La4Ru2Zn3 (C2/m) was studied in r2SCAN, where its average interband ε₂ between 800 and 2500 nm equals 32.

Ca2AgScSe4 (P2/m) was studied in r2SCAN, where its Ag-site Vzz equals 3.01 ×10²¹ V/m², its electric field gradient asymmetry η at the silver nucleus equals 0.19, its Sc-site Vzz equals -2.02 ×10²¹ V/m², its electric field gradient asymmetry η at the scandium nucleus equals 0.22, its magnitude of the Sc quadrupole coupling constant equals 10.8 MHz and its highest-frequency Sc NQR line equals 2.30 MHz.

Mg3In12Sn (P4/mmm) was studied in r2SCAN, where its stiffness coefficient c11 equals 53.5 GPa, its stiffness coefficient c12 equals 39.1 GPa, its stiffness coefficient c13 equals 42.1 GPa, its stiffness coefficient c33 equals 49.1 GPa, its stiffness coefficient c44 equals 6.5 GPa and its stiffness coefficient c66 equals 10.3 GPa.

Within r2SCAN, LaNi2Sb2 (C2/m) is found to have a D(EF) of 0.45 per eV per atom.

Within r2SCAN+rVV10, WMoSeS3 (P3m1) is found to have an average atomic basin volume of tungsten from Bader analysis of 12.8 Å3, an average atomic basin volume of molybdenum from Bader analysis of 12.9 Å3, an average atomic basin volume of selenium from Bader analysis of 22.9 Å3 and an average atomic basin volume of sulfur from Bader analysis of 21.2 Å3.

Tl2CuBr4 (P4/mmm) was studied in r2SCAN+U+rVV10, where its magnitude of the Cu spin magnetic moment with spin-orbit coupling equals 0.44 μB.

Within r2SCAN, Ca2Ir3ZnSi4 (P-4m2) is found to have a NN Ir–Si separation of 2.41 angstrom, a NN Zn–Si separation of 2.47 angstrom and a NN Ca–Si separation of 3.11 angstrom.

MgCo6Ga5 (Immm) was studied in r2SCAN, where its calculated E_gap equals 0.0 eV.

Within r2SCAN+rVV10, Ba5Hf4S13 (I4/mmm) is found to have an energy separation between the two highest valence bands of 0.00 eV.

Within r2SCAN, ScAl3 (P63/mmc) (remark: metallic, and in good metals electrons carry most of the heat) is found to have an electronic thermal conductivity κe at 300 K estimated using the Wiedemann-Franz law of 44 W m⁻¹ K⁻¹, a bulk/shear modulus ratio of 1.67, a longitudinal elastic wave velocity (vl) of 7.24 km/s, a transverse elastic wave velocity vt of 4.18 km/s, a mean sound speed of 4.64 km/s, a Debye temperature (ΘD) of 535 K and an amorphous limit of the lattice thermal conductivity of 1.3 W m⁻¹ K⁻¹.

Within r2SCAN, Ti4C2ON (P2/m) is found to have a 3d orbital population per Ti atom (occupied states) of 2.6, an EF-referenced center of mass of the occupied Ti 3d partial DOS of -3.76 eV, a 2p orbital population per C atom (occupied states) of 3.4, an EF-referenced center of mass of the occupied C 2p partial DOS of -3.91 eV, a 2p orbital population per O atom (occupied states) of 5.0 and an EF-referenced center of mass of the occupied O 2p partial DOS of -6.73 eV.

Within r2SCAN, BaMg6Ga2 (P4/mmm) is found to have a R(450 nm) of 69 %, a R(550 nm) of 70 %, a R(633 nm) of 68 % and a R(650 nm) of 68 %.

Within r2SCAN, WTcIr2 (Cmcm) is found to have a 400–700 nm absorption cross section per volume of a sphere in water in the small-particle limit of 5.9 μm²/μm³ and a 700–1350 nm absorption cross section per volume of a sphere in water in the small-particle limit of 4.2 μm²/μm³.

Cu2Zn3Al (Fddd) was studied in r2SCAN, where its magnitude of the Al quadrupole coupling constant equals 1.62 MHz and its highest-frequency Al NQR line equals 0.461 MHz.

Fr2PdI2Cl4 (I4/mmm) was studied in r2SCAN+rVV10, where its me* (DOS) equals 0.76 m_0, its effective density of states in the conduction band at 300 K equals 1.6e+19 cm⁻³, its energy separation between the two lowest conduction bands equals 0.73 eV, its effective hole mass equals 1.5 m_0, its hole DOS mass mdh equals 4.9 m_0 and its 300 K effective density of valence-band states NV equals 2.7e+20 cm⁻³.

Within r2SCAN+U, Li2Mn3TeO8 (C2/c) is found to have a magnetic moment of 0.0 μB/atom.